Simulation summary

compound, space group, case, method, result
Th₂Ge, -, "(101)-oriented slab, about 12 Å thick, with gallium in place of the outermost germanium", SG4, calculated band gap 0.00 eV
BaCa (001) surface, "P4/nmm, #129", 9.0 Å thick film, r²SCAN, work function φ 2.22 eV